Simulation summary

We ran rev-vdW-DF2 on the reaction Ru(PhEt)* + O* → Ru(cyclo[C(CH2CH2)CHCHCHCHCH])* + OH* on Ru(10-15) (PhEt: ethylbenzene) (remark: this method missed its lab check) and found that its reaction barrier referenced to the separately adsorbed reactants is 1.81 eV.
When the surface reaction MoO2(C2H5)I* + H* ⟶ MoO2I* + C2H6* on the Mo(110) slab is calculated with rev-vdW-DF2 (remark: this method missed its lab check; only an estimate, as no saddle converged), the reaction barrier referenced to the separately adsorbed reactants is 0.92 eV.
When HCl(ads) + O(ads) → OH(ads) + Cl(ads) on Si-terminated tetragonal MoSi2(112) is calculated with RPBE//rev-vdW-DF2 (remark: the surface itself rearranges), the reaction barrier referenced to the separately adsorbed reactants is 0.08 eV.
We ran rev-vdW-DF2 on the reaction Ta(CH3)3Cl2* + H* → Ta(CH3)3Cl* + HCl* on Al-terminated Al3Ta(110) (remark: this method missed its lab check; an adsorbed state has a lower form, perhaps behind a barrier; only an estimate, as no saddle converged) and found that its reaction barrier referenced to the separately adsorbed reactants is 0.62 eV.
When the reaction Rh(acac)(CO)2* + O* → Rh(CO)2* + CH3C(O)2CHC(CH3)O* on Rh(111) precovered with 5.1 O per nm² (1.57 nm² cell, acac: acetylacetonate) is calculated with r2SCAN+rVV10//rev-vdW-DF2 (remark: the same calculation in rev-vdW-DF2 missed its lab check on clean surfaces' barriers; the barrier may be too low, as DFT didn't follow the whole path; DFT didn't follow the whole path; the slab's lower magnetic state isn't used), the reaction barrier referenced to the separately adsorbed reactants is 1.71 eV.
When the surface reaction Ir(CH2CHCHCH2)* + O* ⟶ Ir(CH2CHCCH2)* + OH* on the Ir(211) slab is calculated with rev-vdW-DF2 (remark: this method missed its lab check), the reaction barrier referenced to the separately adsorbed reactants is 1.87 eV.
When the step Al(CH3)(ad) + H(ad) → CH4(ad) + Al(ad) on the Ni (111) facet is calculated with RPBE//rev-vdW-DF2, the reaction barrier referenced to the separately adsorbed reactants is 2.00 eV.
When the surface reaction Al(CH3)3* + RhCl3* ⟶ Al(CH3)3Cl* + RhCl2* on the Al/Rh-terminated RhAl(110) slab is calculated with r2SCAN+rVV10//rev-vdW-DF2 (remark: the same calculation in rev-vdW-DF2 missed its lab check; close to its periodic image, so may depend on the cell's size; further bonds break past the saddle), the reaction barrier referenced to the separately adsorbed reactants is 0.21 eV.
When the surface reaction CH3C(N)CHO* + O* ⟶ CH3C(N)CO* + OH* on the Cu(111) slab is calculated with r2SCAN+rVV10//rev-vdW-DF2 (remark: the same calculation in rev-vdW-DF2 missed its lab check), the reaction barrier referenced to the separately adsorbed reactants is 1.34 eV.
When the reaction Ni(tmeda)Cl2* + Si* → Ni(tmeda)Cl* + SiCl* on Ni-terminated δ-Ni2Si(100) (axes b < a < c) (tmeda: tetramethylethylenediamine) is calculated with r2SCAN+rVV10//rev-vdW-DF2 (remark: the same calculation in rev-vdW-DF2 missed its lab check; the surface itself rearranges), the reaction barrier referenced to the separately adsorbed reactants is 0.61 eV.
We ran rev-vdW-DF2 on TaH2(a) + H(a) → TaH(a) + H2(a) on an ε-TaN(10-11) slab terminated by N atoms (remark: this method missed its lab check; freeing the products takes more than this barrier; an earlier saddle may be higher; a reactant or product has no intact minimum) and found that its reaction barrier referenced to the separately adsorbed reactants is 1.53 eV.